Computed values

Calculations on Nb5GaGe3(11-20) surface (P63/mcm) with r2SCAN meta-GGA yield a work function of 4.26 eV. With r2SCAN meta-GGA, we obtain for the (001) surface of V16Cd8C11 (P2/m) a work function of 4.40 eV. Calculations on V6WRu(314) surface (I4/mmm) with r2SCAN meta-GGA yield a work function of 4.02 eV. Calculations on CoAl3(100) surface (Pnma) (NM calculation) with r2SCAN meta-GGA yield a work function of 4.33 eV. Calculations on Rh5Ge3(01-15) surface (R-3m) with r2SCAN meta-GGA yield a work function of 4.77 eV. With r2SCAN meta-GGA, we obtain for PtTe(10-10) surface (P63/mmc) a work function of 4.79 eV. Calculations on the (011) surface of La3GaN (Cmcm) with r2SCAN meta-GGA yield a work function of 2.61 eV. Calculations on Rh4CuIn5(310) surface (P4/m) with r2SCAN+rVV10 yield a work function of 4.67 eV. Calculations on Cs2Zr5N6(0001) surface (P-3) with r2SCAN+rVV10 yield a work function of 2.10 eV. With RPBE, we obtain for NiIn3(02-21) surface (P-3m1) (NM calculation) a work function of 3.81 eV. Calculations on La3GeC(101) surface (Pnma) with r2SCAN meta-GGA yield a work function of 2.68 eV. With r2SCAN meta-GGA, we obtain for ZnHf6N3(100) surface (P21/m) a work function of 3.82 eV. Calculations on Ti2Fe3Zn(11-21) surface (P-3m1) with r2SCAN meta-GGA yield a work function of 3.86 eV. With r2SCAN meta-GGA, we obtain for FeCo2Pd6(0001) surface (P-31m) a work function of 4.61 eV. Calculations on Ba2PdSn(10-1) surface (P21/m) with r2SCAN meta-GGA yield a work function of 2.17 eV. Calculations on the (130) surface of Hf4TaN4H (I4/m) with DFT (PBEsol) yield a work function of 2.81 eV.